| formula | space group | method | high-frequency dielectric constant ε∞ (r2SCAN) |
|---|---|---|---|
| cubic perovskite NaSbO₃ | - | DFT-r2SCAN | 3.74 |
| Cs4Cu3AuTe14Se2 | P1 | DFT-r2SCAN | 11.08 |
| Ra₂Ba₄Au₃Sb₃ | P3̄m1 | DFT-r2SCAN | 14.78 |
| PON | C2 | DFT-r2SCAN | 3.93 |